First-principles data

breithauptite (NiSb) (P63/mmc) | LAK | electronic DOS in a window of about ±0.2 eV centered on the Fermi energy: 0.462 states/eV per atom | ⟨vF⟩: 6.453 10⁵ m/s
HfTiSe4 (No. 65) | PET-OMat-S (machine-learned potential) | mean atomic volume: 25 A^3/atom
Y2S2Se (No. 164) | PBE+D3(BJ) | D_calc: 3.321 g/cm³ | mean nearest-neighbour distance: 2.604 Å | unit-cell parameter a: 4.291 Å | unit-cell parameter c: 10.06 Å | average distance from the Y site to its 4 nearest neighbors: 2.622 Å
Ba2CrSeO6 (No. 225) | r2SCAN meta-GGA | magnetic moment per atom: 0.4 μB/atom
La2WO6 (I-42m), +1% biaxial strain in the (001) plane | DFT (PBEsol) | strain energy per atom: 1.064 meV per atom | average in-plane normal stress (+ tensile, − compressive): 1.176 GPa
GeBi3SbSe7 (No. 156) | r²SCAN+rVV10 | electron effective mass m*: 0.16 m₀
MnFeGe2O6 (No. 15) | PBE+U | magnetic moment per atom: 0.0 μB/atom
WCr3N4 (P-6m2) | MS2 (remark: doubtful) | mean atomic volume: 9 A^3/atom